- Cd3Ge3S2Se2Te2 in Cm: r²SCAN (remark: doubtful: the gap is so narrow that the bands may be inverted) CBM effective mass 0.24 m_e
- tetragonal TaPd in P4/mmm, #123: WC ρλ figure of merit for basal-plane transport 7.177 10⁻¹⁶ Ω m², bulk resistivity × MFP, c direction 7.871 10⁻¹⁶ Ω m²
- triclinic As$_{2}$SO in P$\bar{1}$, #2: OFR2 density of states within about 0.4 eV of the Fermi energy 0.162 states/eV per atom
- Hf2SnSiO8 in Cmm2: PET-OMat-S (machine-learned potential) shear modulus (VRH average) 109.4 GPa, modulus of elasticity (Hill average) 279.6 GPa, isotropic Poisson ratio (VRH) 0.278, polycrystalline longitudinal sound velocity 6.815 km/s, polycrystalline shear wave velocity 3.779 km/s, θ$_{D}$ from the mean sound velocity 556.7 K